Calculated properties

Task: estimate the HSE06 result for Al on Ga's site next to interstitial F in wurtzite GaN in P63mc (charge 0, spin 1/2, about Cs symmetry, nucleus: Ga with 4 N at 1.96 to 1.97 Å, 2.56 Å from the atom with the most spin) (remark: this charge is never the stable one; the isotropic part lacks core polarization).
Answer: isotropic ⁶⁹Ga hyperfine coupling a -54.0 MHz and axial ⁶⁹Ga hyperfine coupling b (A∥ = a + 2b) 1.50 MHz